amorphous InGaZnO4 quenched at 3 K/ps, O atom (bonded to 2 In and 2 Zn; to 1 In and 2 Zn without the defect; 4.00 Å from the defect) at an O vacancy (charge 0; the missing O was bonded to 2 Ga and 1 Zn; nearest metals Ga at 1.4 Å, Zn at 1.4 Å, Ga at 2.1 Å, Zn at 3.5 Å and Zn at 3.6 Å) by LAK on r²SCAN geometries (remark: such values missed their lab check; a learned potential made the glass) -> ¹⁷O NMR quadrupolar coupling parameter C_Q -1.93 MHz
a rearranged form of α-cristobalite SiO2(101) with NH2, after replacing 3.7 NH2 per nm² by Cl, 1.63 nm² cell by r²SCAN+rVV10 (remark: the surface is metastable, as it has a lower form) -> ΔE_vac vs. the unmodified surface (referenced to the potential deep in the slab) 1.72 eV